With PET-MAD-S 1.6 (machine-learned potential), we obtain for CsRb2In9 (I-4m2) a G_H of 12.73 GPa, a VRH Young's modulus of 32.86 GPa, an elastic stiffness constant C11 of 45.60 GPa, an elastic stiffness constant C12 of 13.64 GPa, an elastic stiffness constant C13 of 17.26 GPa and an elastic stiffness constant C33 of 48.46 GPa.
With DFT (r2SCAN), we obtain for a Sn atom occupying a Sb lattice site (site 1 of 3) in Al6P2AsSb3 (P3m1, No. 156) (1 in 12) a lattice parameter a of 4.119 Å, a c-axis lattice parameter of 20.57 Å, a doped-site bond distance d_avg, averaged over the 4 nearest neighbours of 2.616 Å and a relative change in volume per atom of -0.075 %.
Calculations on a slab cut parallel to the (10-10) plane of MgIr2Sn2 (about 12 Å thick (on the ordered crystal's own axes), with Co for the outermost Ir) with DFT (r2SCAN) yield a net magnetization of 0.21 μ_B/atom.
Calculations on Ag3Al5 (Cm, No. 8) with DFT-PBEsol yield a mean density of states in a window of roughly ±0.2 eV centred on E_F of 0.258 states/eV per atom.
Calculations on a (110)-oriented Pt5NiCu4 surface (P4/mmm, No. 123) (7.7 Å film) with HSE12 yield a mean density of states in a window of roughly ±0.2 eV centred on E_F of 0.233 states/eV per atom, a spin polarization near the Fermi level of 6.84 % and a largest local magnetic moment (spin contribution) of 1.581 Bohr magnetons.
With SCAN, we obtain for Rh5Si3 (Pbam, No. 55) (remark: doubtful: it includes the strain energy of another functional's geometry) a formation energy per atom of -0.82 eV per atom.
With DFT-PBEsol, we obtain for Sn3Si5Ge8 (R3m, No. 160) a formation energy per atom of 0.07 eV per atom.
With DFT (r2SCAN), we obtain for the (110) surface of Ta2MnFe (P4/mmm) (6.4 Å film) an average nearest-neighbor distance ⟨d_NN⟩ of 2.602 Å, a film thickness measured between the outermost atomic centers of 4.384 Å and a minimum distance between any two atoms of 2.519 Å.
With r2SCAN+SOC, we obtain for MgLaPd2Ge2 (P-3m1, No. 164) a mean density of states in a window of roughly ±0.2 eV centred on E_F of 0.498 states/eV per atom.
With DFT (r2SCAN), we obtain for a Fe atom occupying a vanadium lattice site in MgV2O4 (I41/amd, No. 141) (1 in 8) a total spin magnetic moment of the cell of 2.999 Bohr magnetons and a largest local magnetic moment (spin contribution) of 3.929 Bohr magnetons.
With DFT (r2SCAN), we obtain for TiRhCuSn (F-43m, No. 216) (remark: doubtful: the gap is so narrow that the bands may be crossed or inverted) a calculated direct gap E_g,dir of 1.103 eV.
Calculations on a (10-11)-oriented Ba2N surface (R-3m, No. 166) (16.8 Å film) with DFT (r2SCAN) yield an electron work function of 2.04 eV.
With DFT-PBEsol, we obtain for a neutral Ru-on-Al antisite (4-fold site) in RuPtAl4 (R-3m) (24-atom cell, from the pure elements) a defect formation enthalpy ΔH_f of 2.17 eV.
Calculations on a Nb atom occupying a Zr lattice site in Zr2WGe2 (P4/mbm, No. 127) (1 in 12) with DFT-PBEsol yield a ΔE_sub of 0.99 eV.
Calculations on a (11-20)-oriented Cd3Zn2SeTe4 surface (R3m, No. 160) (4.4 Å film) with DFT-PBEsol yield a calculated energy band gap of 2.06 eV.
Calculations on Cd2Zn2Se3Te (Cm, No. 8) with DFT (r2SCAN) yield a lattice parameter a of 28.61 Å, a cell length b of 4.242 Å and a c-axis lattice parameter of 7.378 Å.